First-principles data

Ge2 Ni3 Pr1 (C2/m) by r2SCAN (remark: 4f moments left out; the magnetic order is undecided) -> maximum magnetic moment on an individual atom 0.41 Bohr magnetons, magnetic polarization J 0.06 T, absolute value of the spin polarization at E_F 0.00 %, lowest energy among non-FM spin configurations, referenced to FM 0.0 meV per magnetic atom
spinel CoFe₂O₄ (Fd3̄m) by r2SCAN+U -> maximum magnetic moment on an individual atom 4.00 Bohr magnetons, magnetic polarization J 1.08 T, lowest energy among non-FM spin configurations, referenced to FM -93 meV per magnetic atom [expt.: saturation magnetisation 0.534 T (spinel, 298 K)]
Co2V2O7 (P21/c) by r2SCAN+U -> maximum magnetic moment on an individual atom 2.59 Bohr magnetons, magnetic polarization J 0.00 T, lowest energy among non-FM spin configurations, referenced to FM -3 meV per magnetic atom
Al4 Mn1 Pd2 (R3̄m) by r2SCAN -> maximum magnetic moment on an individual atom 3.55 Bohr magnetons, magnetic polarization J 0.00 T, absolute value of the spin polarization at E_F 0.00 %, lowest energy among non-FM spin configurations, referenced to FM -38 meV per magnetic atom
Na2Cu(C3H2O3N3)4·6H2O (P-1) by r2SCAN+rVV10 (remark: the magnetic order is undecided) -> maximum magnetic moment on an individual atom 0.66 Bohr magnetons, magnetic polarization J 0.02 T, lowest energy among non-FM spin configurations, referenced to FM 0.0 meV per magnetic atom
Ba2Nd2Fe4O11 (Cmmm) by r2SCAN+U (remark: 4f moments left out) -> maximum magnetic moment on an individual atom 3.83 Bohr magnetons, magnetic polarization J 0.00 T, lowest energy among non-FM spin configurations, referenced to FM -294 meV per magnetic atom
VMnSb2 (P-3m1) by r2SCAN -> maximum magnetic moment on an individual atom 3.84 Bohr magnetons, magnetic polarization J 0.63 T, absolute value of the spin polarization at E_F 71 %, lowest energy among non-FM spin configurations, referenced to FM -13 meV per magnetic atom
Cu1 Ga1 Nd1 O5 Sr1 (Cm) by r2SCAN (remark: 4f moments left out) -> maximum magnetic moment on an individual atom 0.51 Bohr magnetons, magnetic polarization J 0.00 T, lowest energy among non-FM spin configurations, referenced to FM -91 meV per magnetic atom
Ca3V10O25 (P1) by r2SCAN+U (remark: the magnetic order is undecided) -> maximum magnetic moment on an individual atom 0.69 Bohr magnetons, magnetic polarization J 0.15 T, lowest energy among non-FM spin configurations, referenced to FM 0.0 meV per magnetic atom
β-Mn₃Al₉Si by r2SCAN -> maximum magnetic moment on an individual atom 1.95 Bohr magnetons, magnetic polarization J 0.33 T, absolute value of the spin polarization at E_F 5 %, lowest energy among non-FM spin configurations, referenced to FM 7 meV per magnetic atom
Ga1 Ni2 V1 (I4/mmm) by r2SCAN (remark: the magnetic order is undecided) -> maximum magnetic moment on an individual atom 1.07 Bohr magnetons, magnetic polarization J 0.00 T, absolute value of the spin polarization at E_F 0.00 %, lowest energy among non-FM spin configurations, referenced to FM -2.7 meV per magnetic atom
Ba3SrRu2O9 (C2/c) by r2SCAN -> maximum magnetic moment on an individual atom 1.43 Bohr magnetons, magnetic polarization J 0.00 T, lowest energy among non-FM spin configurations, referenced to FM -54 meV per magnetic atom
Co4 Pt5 (I4/mmm) by r2SCAN -> maximum magnetic moment on an individual atom 2.19 Bohr magnetons, magnetic polarization J 0.96 T, absolute value of the spin polarization at E_F 42 %, lowest energy among non-FM spin configurations, referenced to FM 94 meV per magnetic atom
Ba1 O6 W2 (Cmcm) by HSE06 -> maximum magnetic moment on an individual atom 0.20 Bohr magnetons, magnetic polarization J 0.08 T
Mg₃Al₄Mo(HPO₄)₄(PO₄)₄·8H₂O (P1) by PBE0 (remark: the magnetic order is undecided) -> maximum magnetic moment on an individual atom 2.30 Bohr magnetons, magnetic polarization J 0.06 T
Ca1 O4 Ru1 (Pbcn) by r2SCAN -> maximum magnetic moment on an individual atom 0.84 Bohr magnetons, magnetic polarization J 0.00 T, lowest energy among non-FM spin configurations, referenced to FM -18 meV per magnetic atom